We ran r2SCAN on BaAg3Cd2 (P6/mmm) and found that its wavelength (dip in reflectance) is 550 nm and its reflectance (dip in reflectance) is 63 %.
We ran r2SCAN on Ti3Ir4In (P4/mmm) and found that its wavelength (dip in reflectance) is 650 nm and its reflectance (dip in reflectance) is 50 %.
When Ti6NiRh (I4/mmm) is calculated with r2SCAN, the wavelength (dip in reflectance) is 510 nm and the reflectance (dip in reflectance) is 49 %.
We ran r2SCAN on Co2ZrIn (Fm-3m) and found that its wavelength (dip in reflectance) is 630 nm and its reflectance (dip in reflectance) is 45 %.